Computed values

compound  system  theory  remark  result
HCOOH* dissociation to CHOH* + O* at the (111) surface of rhodium  -  rev-vdW-DF2  this method missed its lab check  activation barrier from the adsorbed reactant 1.03 eV; energy of the transition state relative to the gas-phase reactant 0.29 eV
SiCl2* → SiCl* + Cl* on Si-precovered Ni/Si-terminated NiSi(111) (13.0 Si/nm²)  surface cell area 1.16 nm²  RPBE//rev-vdW-DF2  -  activation barrier from the adsorbed reactant 0.61 eV; reverse activation barrier from the separately adsorbed products 0.76 eV; energy of the transition state relative to the gas-phase reactant -0.81 eV; energy of the transition state less that on the clean surface, both relative to the gas 0.44 eV